First-principles data

| formula | system | method | remark | result |
|---|---|---|---|---|
| amorphous Al2O3 with 7.2 OH/nm² | reaction [C5H7O2]* + MoOF4 → F* + [C5H7O2]MoOF3* at a full inhibitor layer of acetylacetone (enol) (bound by Hacac + OH* → C5H7O2* + H2O; 3.6 per nm²), less one molecule per cell,, slab cell with a surface area of 1.11 nm² | r²SCAN+rVV10 | one patch of a glass that a learned potential made; the slab has a lower form | Bader charge of the reacting Al atom at the transition state 2.60 e; Bader charge of the reacting O atom at the transition state -1.33 e; Bader charge of the reacting Mo atom at the transition state 2.96 e; Bader charge of the reacting F atom at the transition state -0.75 e |
| α-cristobalite SiO2(101) with a single-silanol density of 4.9 nm⁻² | reaction O-AlCl2* + OH → O-AlCl(OH)* + Cl (ligand's substitution by a radical; following O-H* + AlCl3 → O-AlCl2* + HCl; the grafted Al is bonded to one O and one OH of the surface), lateral cell size 1.63 nm² | r²SCAN+rVV10 | charges from the smooth valence density | Bader charge of the reacting Al atom at the transition state 2.48 e; Bader charge of the reacting Cl atom at the transition state -0.34 e; Bader charge of the reacting O atom at the transition state -1.17 e |